Relaxed structures from a DFT study of interstitial H near the interface of Al2O3 on Si(001)

They can include metastable forms and reference structures, such as a clean host or a free molecule. Learned potentials proposed many of the starting structures, and made any amorphous part.

A periodic cell (Al54H5O93Si104, charge +1), relaxed in r2SCAN:
256
Lattice="10.8885 0 0 0 10.8885 0 0.0498 0.3116 31.9149" pbc="T T T"
O 4.003 7.098 0.108
Si 0.348 5.306 0.435
Si 8.323 2.511 0.489
Si 5.068 5.92 0.519
Si 5.983 10.439 0.478
Si 10.69 0.422 0.649
Si 2.605 3.183 0.646
Si 7.728 8.789 0.633
Si 3.025 8.272 0.709
Si 9.766 3.972 1.696
Si 6.838 1.338 1.842
Si 1.376 6.968 1.808
Si 6.723 7.046 1.831
Si 1.419 1.57 1.918
Si 9.487 9.703 1.877
Si 4.096 4.343 1.98
Si 4.286 9.707 1.991
H 8.975 5.218 2.217
Si 5.497 2.846 3.146
Si 2.822 0.184 3.22
Si 0.024 8.329 3.166
Si 8.198 0.147 3.34
Si 2.703 5.668 3.306
Si 0.037 2.834 3.37
Si 7.992 5.824 3.374
Si 5.495 8.321 3.399
Si 1.409 9.692 4.547
Si 4.136 1.555 4.603
Si 6.819 4.186 4.582
Si 9.575 7.033 4.63
Si 9.546 1.499 4.695
Si 1.385 4.278 4.658
Si 4.085 6.972 4.681
Si 6.868 9.673 4.717
Si 0.064 0.136 5.974
Si 5.473 0.182 5.999
Si 2.761 2.894 5.981
Si 8.197 2.896 6.007
Si 0.013 5.624 5.999
Si 5.473 5.586 5.97
Si 2.733 8.355 5.988
Si 8.222 8.335 6.058
Si 1.405 1.513 7.342
Si 4.121 4.241 7.344
Si 6.835 1.535 7.37
Si 9.552 4.26 7.364
Si 6.837 6.939 7.357
Si 1.389 6.989 7.357
Si 4.103 9.699 7.351
Si 9.605 9.7 7.373
Si 2.747 0.154 8.719
Si 8.224 0.169 8.712
Si 0.028 2.873 8.701
Si 5.47 2.9 8.715
Si 2.768 5.612 8.695
Si 8.198 5.604 8.732
Si 0.047 8.341 8.732
Si 5.47 8.322 8.7
Si 4.112 1.523 10.048
Si 1.396 4.244 10.042
Si 9.565 1.524 10.106
Si 6.84 4.241 10.085
Si 4.127 6.955 10.082
Si 9.559 6.995 10.068
Si 1.39 9.69 10.108
Si 6.858 9.68 10.051
Si 5.513 0.189 11.376
Si 2.737 2.86 11.396
Si 0.036 5.625 11.382
Si 2.753 8.305 11.436
Si 0.022 0.151 11.488
Si 8.169 2.87 11.457
Si 5.527 5.624 11.455
Si 8.202 8.332 11.451
Si 4.154 4.185 12.703
Si 9.533 4.303 12.723
Si 4.176 9.697 12.684
Si 1.397 1.53 12.819
Si 6.823 1.491 12.85
Si 1.373 6.942 12.795
Si 6.896 6.976 12.867
Si 9.514 9.69 12.864
Si 2.813 5.526 14.017
Si 10.836 2.95 14.068
Si 5.52 8.431 14.113
Si 2.846 10.999 14.071
Si 5.44 2.868 14.177
Si 8.263 5.58 14.242
Si 10.868 8.282 14.18
Si 8.142 0.152 14.289
Si 4.139 6.98 15.266
Si 1.437 4.196 15.374
Si 1.426 9.683 15.379
Si 9.49 1.665 15.529
Si 6.816 4.2 15.547
Si 4.093 1.476 15.568
Si 9.589 6.946 15.698
Si 6.758 9.686 15.729
Si 0.447 0.61 16.426
Si 2.152 2.286 16.579
Si 2.665 8.146 16.625
Si 5.672 5.909 16.653
Si 0.513 5.81 16.768
Si 7.963 8.1 17.038
Si 5.585 0.434 17.104
Si 7.946 2.732 17.05
O 1.565 7.025 17.168
O 6.841 6.903 17.296
O 6.959 1.387 17.513
H 4.869 5.368 17.767
O 3.602 8.726 17.792
H 0.13 0.318 17.852
O 2.204 2.356 18.239
O 0.43 5.036 18.208
O 8.513 8.756 18.401
O 8.286 3.355 18.476
O 5.189 0.373 18.738
Al 1.619 0.853 19.289
Al 1.073 3.629 19.251
O 1.511 10.029 19.265
Al 7.026 0.888 19.414
Al 3.747 8.271 19.452
O 8.787 0.615 19.599
O 2.518 4.675 19.577
O 5.45 7.627 19.586
O 0.349 2.055 19.679
Al 1.179 6.052 19.75
O 5.444 4.7 19.816
O 7.938 5.623 19.853
Al 8.655 9.643 19.936
Al 6.276 6.167 20.017
O 2.265 7.477 19.997
Al 7.63 3.787 20.146
O 10.706 7.21 20.086
O 6.587 2.298 20.317
Al 0.872 8.784 20.345
O 6.913 10.17 20.325
Al 4.441 0.202 20.427
O 2.897 1.046 20.512
Al 9.836 1.607 20.626
Al 3.924 4.429 20.559
O 0.302 4.681 20.579
Al 9.137 6.639 20.697
O 4.293 9.394 20.71
O 10.186 9.635 20.797
Al 6.038 8.708 20.975
O 8.096 8.115 21.083
O 9.079 3.142 21.16
O 4.146 3.039 21.618
O 6.121 6.63 21.771
O 5.233 0.733 21.931
O 10.622 0.936 22.041
O 6.939 4.062 22.049
O 3.423 5.5 21.988
Al 2.828 1.911 22.057
Al 5.86 2.502 22.062
Al 10.447 4.44 22.141
O 1.397 9.215 22.102
O 9.098 5.698 22.229
O 1.538 3.116 22.376
Al 10.663 10.039 22.508
Al 4.667 6.47 22.738
O 6.235 9.138 22.742
O 7.378 1.672 22.907
Al 8.224 8.449 22.884
Al 6.684 10.933 22.907
Al 8.338 3.121 22.968
Al 2.189 4.65 22.961
O 0.734 5.608 23.05
Al 7.237 5.581 23.088
O 10.013 8.31 23.172
O 2.192 0.895 23.329
O 4 7.964 23.259
O 8.368 10.221 23.253
O 10.082 3.176 23.445
Al 2.446 8.769 23.398
Al 0.441 1.815 23.502
Al 10.92 6.995 23.935
O 5.301 2.734 23.958
O 5.503 5.577 23.976
O 7.674 7.151 23.953
O 10.776 10.816 24.241
O 7.961 4.352 24.304
Al 5 9.177 24.272
O 3.005 4.138 24.419
O 5.754 10.828 24.503
O 1.483 7.839 24.565
Al 4.768 4.211 24.694
O 3.219 9.757 24.72
Al 9.16 10.478 24.832
Al 2.161 0.442 25.076
Al 5.087 1.424 25.077
O 1.05 2.057 25.294
O 10.267 6.166 25.349
Al 8.883 5.072 25.58
Al 7.418 7.682 25.636
O 5.732 8.294 25.647
O 3.46 1.577 25.696
O 8.579 9.043 25.705
Al 2.329 3.161 25.835
O 8.589 0.603 26.189
Al 2.025 8.441 26.181
O 7.737 6.105 26.444
O 1.454 10.219 26.424
O 4.511 4.348 26.475
O 5.891 2.018 26.551
O 1.864 4.909 26.551
O 9.886 4.237 26.804
O 3.491 7.44 26.751
Al 0.299 5.75 26.897
Al 3.407 5.707 27.045
Al 7.371 1.37 27.156
O 0.823 7.522 27.177
Al 5.204 8.116 27.412
Al 8.25 9.756 27.361
O 2.749 2.893 27.723
Al 4.739 2.868 27.656
O 7.266 8.3 27.692
Al 0.421 10.864 27.71
Al 9.688 2.983 27.971
O 9.96 9.726 27.969
O 7.978 2.655 28.149
Al 7.63 6.599 28.167
O 7.069 10.897 28.212
O 10.634 1.524 28.31
O 5.676 6.55 28.266
O 4.691 9.424 28.383
O 9.452 6.893 28.533
Al 10.667 8.13 28.478
O 0.526 5.222 28.673
O 4.447 1.357 28.762
Al 1.924 4.196 28.844
O 3.33 5.285 28.833
Al 2.719 1.538 28.925
O 5.609 3.781 28.941
O 1.805 10.941 28.915
Al 5.468 10.759 29.098
O 7.974 5.227 29.295
Al 5.012 5.403 29.401
Al 7.292 3.637 29.488
Al 9.826 5.406 29.592
O 9.913 3.502 29.678
O 1.664 2.688 29.884
O 0.588 8.556 29.895
Al 10.872 2.056 30.127
Al 1.416 9.935 30.347
O 5.699 10.924 30.829
O 0.402 0.422 31.01
O 5.515 5.562 31.033
O 7.498 3.134 31.116
O 10.321 6.015 31.148
H 8.183 8.677 31.175
H 3.49 2.826 31.528
O 2.617 9.643 31.507
O 9.742 1.93 31.854
O 1.631 4.61 31.851

A periodic cell (Al54H5O93Si104, charge +1), relaxed in r2SCAN:
256
Lattice="10.8885 0 0 0 10.8885 0 0.0498 0.3116 31.9149" pbc="T T T"
O 1.413 4.13 0.003
O 4.068 7.131 0.084
Si 8.357 2.593 0.534
Si 0.22 5.193 0.472
Si 5.112 5.927 0.509
Si 6 10.448 0.481
Si 7.713 8.765 0.639
Si 10.69 0.472 0.663
Si 2.561 3.129 0.678
Si 3.095 8.317 0.666
Si 1.563 6.789 1.629
Si 6.84 1.368 1.83
Si 6.791 6.977 1.84
Si 9.548 4.167 1.887
Si 4.085 4.341 1.949
Si 9.425 9.776 1.872
Si 1.416 1.543 1.973
Si 4.319 9.706 2.008
H 0.311 7.527 2.219
Si 5.492 2.856 3.146
Si 2.839 0.171 3.236
Si 8.184 5.598 3.163
Si 10.876 2.854 3.328
Si 2.717 5.629 3.342
Si 8.151 0.183 3.369
Si 5.529 8.272 3.373
Si 10.706 8.528 3.392
Si 4.14 1.557 4.609
Si 6.837 4.223 4.551
Si 9.484 6.94 4.631
Si 1.455 9.711 4.601
Si 9.544 1.514 4.697
Si 1.348 4.245 4.656
Si 4.099 6.969 4.682
Si 6.85 9.654 4.717
Si 0.042 0.14 5.99
Si 5.465 0.171 6.002
Si 2.749 2.885 5.98
Si 8.171 2.901 5.994
Si 5.474 5.564 5.961
Si 10.895 5.617 6.001
Si 2.742 8.324 6.013
Si 8.194 8.305 6.059
Si 4.114 4.232 7.338
Si 1.397 1.51 7.352
Si 6.831 1.526 7.367
Si 9.535 4.25 7.359
Si 6.811 6.922 7.367
Si 1.379 6.968 7.368
Si 4.096 9.694 7.362
Si 9.588 9.673 7.366
Si 2.734 0.144 8.727
Si 8.215 0.153 8.707
Si 5.46 2.887 8.711
Si 10.9 2.867 8.703
Si 2.762 5.591 8.699
Si 8.187 5.594 8.734
Si 0.037 8.328 8.733
Si 5.457 8.312 8.71
Si 4.104 1.514 10.049
Si 1.385 4.232 10.046
Si 9.553 1.508 10.104
Si 6.829 4.228 10.084
Si 4.113 6.941 10.087
Si 9.547 6.983 10.069
Si 1.377 9.678 10.112
Si 6.849 9.67 10.054
Si 5.503 0.179 11.378
Si 2.726 2.848 11.398
Si 0.025 5.614 11.384
Si 2.74 8.293 11.439
Si 10.898 0.139 11.49
Si 8.158 2.856 11.456
Si 5.517 5.611 11.456
Si 8.192 8.321 11.453
Si 4.143 4.174 12.704
Si 9.522 4.289 12.722
Si 4.165 9.685 12.684
Si 1.387 1.517 12.821
Si 1.361 6.931 12.798
Si 6.813 1.479 12.851
Si 6.886 6.963 12.868
Si 9.503 9.679 12.867
Si 2.803 5.514 14.018
Si 10.826 2.938 14.068
Si 5.51 8.419 14.112
Si 2.835 10.986 14.072
Si 5.429 2.857 14.177
Si 8.253 5.567 14.242
Si 10.856 8.271 14.183
Si 8.132 0.141 14.29
Si 4.129 6.97 15.266
Si 1.427 4.185 15.375
Si 1.415 9.672 15.381
Si 9.48 1.655 15.529
Si 6.804 4.19 15.546
Si 4.083 1.464 15.567
Si 9.579 6.933 15.7
Si 6.748 9.674 15.729
Si 0.437 0.6 16.428
Si 2.143 2.275 16.578
Si 2.654 8.135 16.625
Si 5.661 5.898 16.653
Si 0.503 5.798 16.77
Si 7.936 2.723 17.047
Si 7.953 8.089 17.038
Si 5.576 0.422 17.102
O 1.556 7.013 17.17
O 6.832 6.891 17.297
O 6.95 1.376 17.51
H 4.857 5.359 17.767
O 3.593 8.717 17.79
H 0.118 0.308 17.853
O 2.198 2.345 18.238
O 0.421 5.024 18.209
O 8.503 8.746 18.4
O 8.275 3.347 18.472
O 5.182 0.362 18.737
Al 1.071 3.619 19.25
Al 1.613 0.843 19.288
O 1.505 10.019 19.264
Al 7.019 0.88 19.411
Al 3.74 8.264 19.45
O 8.781 0.607 19.595
O 2.516 4.668 19.57
O 5.443 7.621 19.579
O 0.344 2.045 19.68
Al 1.175 6.042 19.748
O 5.441 4.691 19.814
O 7.932 5.617 19.848
Al 8.648 9.636 19.933
Al 6.269 6.161 20.009
O 2.26 7.468 19.996
Al 7.62 3.781 20.142
O 10.701 7.199 20.083
O 6.58 2.289 20.315
Al 0.865 8.774 20.343
O 6.906 10.165 20.326
Al 4.437 11.08 20.424
O 2.893 1.037 20.508
Al 9.828 1.601 20.623
Al 3.919 4.42 20.555
O 0.307 4.669 20.582
Al 9.129 6.635 20.692
O 4.287 9.385 20.709
O 10.18 9.626 20.794
Al 6.032 8.697 20.973
O 8.089 8.11 21.08
O 9.071 3.136 21.154
O 4.142 3.03 21.613
O 6.114 6.625 21.764
O 5.224 0.725 21.93
O 10.61 0.928 22.04
O 6.933 4.056 22.045
O 3.418 5.489 21.986
Al 2.829 1.897 22.055
Al 5.854 2.495 22.059
Al 10.438 4.438 22.138
O 1.389 9.202 22.099
O 9.091 5.694 22.223
O 1.542 3.103 22.385
Al 10.657 10.03 22.507
Al 4.662 6.462 22.732
O 6.23 9.129 22.738
O 7.371 1.665 22.903
Al 8.218 8.443 22.88
Al 6.678 10.924 22.903
Al 8.332 3.114 22.963
Al 2.184 4.642 22.963
O 0.728 5.6 23.05
Al 7.233 5.574 23.083
O 10.006 8.301 23.17
O 2.181 0.875 23.317
O 3.994 7.956 23.253
O 8.363 10.214 23.252
O 10.077 3.171 23.437
Al 2.439 8.757 23.395
Al 0.438 1.812 23.492
Al 10.914 6.989 23.933
O 7.669 7.144 23.947
O 5.293 2.731 23.954
O 5.5 5.572 23.97
O 10.773 10.802 24.24
O 7.958 4.347 24.299
Al 4.993 9.169 24.267
O 2.998 4.149 24.433
O 5.748 10.818 24.497
O 1.477 7.829 24.565
Al 4.768 4.209 24.694
O 3.21 9.742 24.719
Al 9.156 10.471 24.831
Al 2.147 0.426 25.064
Al 5.082 1.415 25.067
O 1.043 2.05 25.283
O 10.269 6.158 25.35
Al 8.881 5.065 25.576
Al 7.411 7.676 25.63
O 5.725 8.287 25.642
O 3.451 1.56 25.666
O 8.573 9.036 25.703
Al 2.334 3.135 25.825
O 8.582 0.598 26.187
Al 2.02 8.439 26.18
O 7.734 6.1 26.435
O 1.447 10.216 26.423
O 5.882 2.004 26.546
O 4.526 4.346 26.474
O 1.863 4.884 26.601
O 3.486 7.435 26.743
O 9.878 4.228 26.8
Al 0.29 5.754 26.904
Al 3.427 5.703 27.045
Al 7.361 1.357 27.156
O 0.818 7.524 27.183
Al 5.201 8.111 27.409
Al 8.244 9.745 27.361
O 2.773 2.867 27.692
Al 4.746 2.86 27.66
O 7.253 8.292 27.686
Al 0.41 10.864 27.707
Al 9.67 2.97 27.961
O 9.953 9.721 27.968
O 7.962 2.64 28.155
Al 7.621 6.591 28.157
O 7.062 10.883 28.211
O 10.624 1.522 28.305
O 5.663 6.536 28.251
O 4.685 9.412 28.389
O 9.44 6.896 28.533
Al 10.661 8.129 28.488
O 0.511 5.234 28.676
O 4.447 1.344 28.766
Al 1.914 4.196 28.757
O 3.332 5.271 28.826
Al 2.718 1.533 28.914
O 1.791 10.942 28.915
O 5.611 3.764 28.95
Al 5.464 10.748 29.103
O 7.961 5.22 29.276
Al 5.012 5.388 29.395
Al 7.296 3.627 29.507
Al 9.808 5.4 29.583
O 9.896 3.503 29.659
O 1.66 2.704 29.833
O 0.566 8.568 29.915
Al 10.875 2.085 30.126
Al 1.394 9.953 30.351
O 5.705 10.916 30.832
O 0.388 0.447 31.022
O 5.522 5.552 31.023
O 7.527 3.17 31.145
O 10.268 5.973 31.157
H 8.225 8.712 31.182
H 3.429 2.786 31.538
O 2.631 9.67 31.48
O 9.781 2.011 31.89

A periodic cell (Al54H5O93Si104, charge +1), relaxed in r2SCAN:
256
Lattice="10.8885 0 0 0 10.8885 0 0.0498 0.3116 31.9149" pbc="T T T"
O 1.422 4.232 0.061
O 4.016 7.083 0.107
Si 8.368 2.587 0.535
Si 0.216 5.293 0.53
Si 5.031 5.865 0.507
Si 7.853 9.028 0.522
Si 5.939 10.472 0.498
Si 10.726 0.488 0.669
Si 2.544 3.179 0.684
Si 3.018 8.246 0.706
H 7.767 7.486 1.004
Si 6.871 1.352 1.845
Si 1.371 6.953 1.804
Si 9.558 4.155 1.883
Si 9.56 9.761 1.921
Si 1.441 1.559 1.977
Si 4.074 4.314 2.001
Si 6.667 6.781 1.977
Si 4.288 9.664 2.001
Si 2.839 0.153 3.248
Si 5.508 2.829 3.165
Si 8.222 5.528 3.238
Si 0.043 8.299 3.187
Si 0.01 2.861 3.335
Si 2.699 5.664 3.317
Si 8.21 0.161 3.364
Si 5.55 8.31 3.393
Si 4.154 1.531 4.616
Si 6.838 4.179 4.593
Si 9.557 6.962 4.588
Si 1.418 9.668 4.565
Si 9.576 1.51 4.704
Si 1.384 4.25 4.658
Si 4.115 6.949 4.676
Si 6.908 9.656 4.73
Si 0.074 0.122 5.979
Si 5.492 0.157 6.006
Si 2.77 2.874 5.98
Si 8.199 2.876 6.016
Si 0.025 5.611 5.991
Si 5.49 5.557 5.972
Si 2.758 8.333 5.989
Si 8.249 8.281 6.04
Si 1.416 1.496 7.346
Si 4.13 4.221 7.343
Si 6.852 1.508 7.38
Si 9.563 4.245 7.362
Si 6.848 6.917 7.356
Si 1.407 6.962 7.353
Si 4.117 9.68 7.358
Si 9.615 9.666 7.361
Si 2.758 0.137 8.723
Si 8.24 0.136 8.711
Si 0.037 2.857 8.701
Si 5.48 2.879 8.715
Si 2.778 5.586 8.698
Si 8.211 5.586 8.734
Si 0.065 8.321 8.726
Si 5.484 8.3 8.702
Si 1.405 4.225 10.046
Si 4.124 1.505 10.051
Si 9.576 1.5 10.103
Si 6.852 4.221 10.085
Si 4.137 6.933 10.082
Si 9.573 6.978 10.066
Si 1.401 9.671 10.109
Si 6.87 9.658 10.055
Si 5.525 0.17 11.378
Si 2.746 2.841 11.399
Si 0.046 5.607 11.385
Si 2.764 8.286 11.436
Si 0.033 0.132 11.489
Si 8.18 2.848 11.456
Si 5.538 5.604 11.456
Si 8.215 8.312 11.453
Si 4.163 4.168 12.705
Si 9.542 4.283 12.723
Si 4.186 9.678 12.685
Si 1.407 1.512 12.822
Si 1.382 6.925 12.797
Si 6.833 1.473 12.851
Si 6.907 6.957 12.868
Si 9.523 9.673 12.866
Si 2.823 5.51 14.02
Si 10.845 2.933 14.07
Si 5.531 8.413 14.114
Si 2.855 10.981 14.072
Si 5.449 2.851 14.178
Si 8.273 5.562 14.243
Si 10.877 8.265 14.182
Si 8.152 11.025 14.291
Si 4.148 6.965 15.269
Si 1.444 4.182 15.377
Si 1.433 9.667 15.381
Si 9.499 1.651 15.532
Si 6.823 4.186 15.547
Si 4.101 1.46 15.569
Si 9.597 6.931 15.701
Si 6.766 9.671 15.731
Si 0.457 0.597 16.429
Si 2.161 2.273 16.581
Si 2.671 8.131 16.627
Si 5.681 5.894 16.655
Si 0.52 5.795 16.771
Si 7.97 8.086 17.042
Si 5.592 0.42 17.105
Si 7.953 2.721 17.05
O 1.574 7.009 17.174
O 6.849 6.888 17.302
O 6.965 1.375 17.514
H 4.879 5.352 17.769
O 3.605 8.717 17.794
H 0.141 0.306 17.856
O 2.21 2.345 18.241
O 0.434 5.024 18.214
O 8.517 8.745 18.406
O 8.287 3.346 18.477
O 5.196 0.364 18.74
Al 1.625 0.844 19.291
Al 1.084 3.619 19.252
O 1.519 10.019 19.273
Al 7.03 0.883 19.414
Al 3.75 8.266 19.454
O 8.792 0.609 19.601
O 2.528 4.669 19.575
O 5.454 7.623 19.584
O 0.356 2.047 19.685
O 5.453 4.692 19.822
Al 1.186 6.043 19.751
O 7.942 5.619 19.853
Al 8.659 9.638 19.937
Al 6.28 6.163 20.013
O 2.27 7.469 20.002
Al 7.63 3.782 20.145
O 10.712 7.2 20.089
O 6.591 2.29 20.321
Al 0.876 8.775 20.349
O 6.918 10.167 20.331
Al 4.448 11.083 20.427
O 2.904 1.039 20.513
Al 9.839 1.604 20.627
Al 3.93 4.423 20.562
O 0.32 4.67 20.588
Al 9.138 6.638 20.696
O 4.298 9.387 20.713
O 10.191 9.628 20.8
Al 6.043 8.7 20.977
O 8.099 8.112 21.085
O 9.081 3.139 21.159
O 4.152 3.033 21.62
O 6.123 6.628 21.769
O 5.234 0.728 21.935
O 10.621 0.931 22.046
O 3.426 5.492 21.993
Al 2.841 1.897 22.061
Al 5.864 2.498 22.064
O 6.943 4.058 22.052
Al 10.446 4.442 22.142
O 1.399 9.205 22.106
O 9.1 5.697 22.228
O 1.554 3.103 22.393
Al 10.667 10.034 22.511
Al 4.67 6.467 22.737
O 6.239 9.133 22.744
O 7.379 1.669 22.912
Al 8.227 8.447 22.885
Al 6.686 10.927 22.909
Al 8.341 3.117 22.969
Al 2.191 4.645 22.969
O 0.736 5.603 23.056
Al 7.241 5.578 23.088
O 10.015 8.305 23.176
O 2.193 0.876 23.326
O 4.002 7.961 23.26
O 8.371 10.217 23.259
O 10.086 3.175 23.442
Al 2.446 8.761 23.403
Al 0.448 1.817 23.497
Al 10.923 6.992 23.939
O 5.299 2.735 23.962
O 5.507 5.577 23.976
O 7.678 7.147 23.953
O 10.782 10.806 24.247
O 7.967 4.351 24.306
Al 5.002 9.172 24.274
O 3.003 4.158 24.442
O 5.752 10.822 24.503
O 1.485 7.833 24.572
Al 4.774 4.214 24.699
O 3.214 9.742 24.734
Al 9.165 10.473 24.837
Al 2.153 0.432 25.074
Al 5.089 1.42 25.075
O 1.05 2.055 25.289
O 10.275 6.166 25.358
Al 8.889 5.071 25.583
Al 7.421 7.68 25.634
O 5.735 8.291 25.648
O 3.459 1.566 25.677
O 8.584 9.037 25.709
Al 2.338 3.141 25.833
O 8.582 0.595 26.195
Al 2.029 8.45 26.184
O 7.744 6.107 26.446
O 1.454 10.226 26.436
O 4.531 4.353 26.48
O 5.89 2.008 26.555
O 1.864 4.889 26.614
O 3.494 7.441 26.749
O 9.888 4.239 26.81
Al 0.292 5.765 26.915
Al 3.429 5.71 27.045
Al 7.371 1.368 27.167
O 0.825 7.535 27.187
Al 5.21 8.118 27.414
Al 8.25 9.758 27.362
O 2.776 2.876 27.703
Al 4.751 2.866 27.663
O 7.262 8.304 27.696
Al 0.422 10.874 27.724
Al 9.683 2.988 27.977
O 9.958 9.736 27.971
O 7.976 2.653 28.161
Al 7.631 6.602 28.167
O 7.069 10.897 28.226
O 10.636 1.536 28.32
O 5.676 6.548 28.264
O 4.691 9.423 28.387
O 9.446 6.909 28.545
Al 10.666 8.143 28.488
O 0.516 5.252 28.691
O 4.452 1.358 28.778
Al 1.918 4.213 28.763
O 3.341 5.281 28.827
Al 2.722 1.552 28.931
O 5.625 3.771 28.948
O 1.808 10.953 28.93
Al 5.464 10.759 29.103
O 7.968 5.236 29.298
Al 5.019 5.39 29.391
Al 7.309 3.638 29.514
Al 9.82 5.422 29.613
O 9.903 3.52 29.676
O 1.665 2.728 29.85
O 0.563 8.589 29.914
Al 10.883 2.099 30.141
Al 1.413 9.956 30.365
O 5.691 10.917 30.84
O 0.419 0.462 31.029
O 5.514 5.534 31.028
O 7.531 3.16 31.148
H 8.281 8.931 31.053
O 10.264 6.016 31.185
H 3.414 2.872 31.525
O 2.623 9.63 31.509
O 9.792 2.005 31.887
